Calculated properties

When MgAl2GeAs4 (Pmn21) is calculated with HSE06, the calculated smallest valence-to-conduction band separation at the same k-point is 2.08 eV and the calculated SOC-corrected band gap is 1.61 eV.